According to r2SCAN, CaZr4Rh5 [P4/mmm] has a L* of 70, a CIE 1976 a* coordinate of 8, a colour coordinate b* of 3 and a chroma in the CIE L*a*b* colour space of 8.
At the r2SCAN level, CdSrPF [P4/nmm, no. 129] shows a ΔE_hull of 39 meV/atom, an energy of cohesion of 3.80 eV atom⁻¹ and a ρ of 5.13 g/cm3.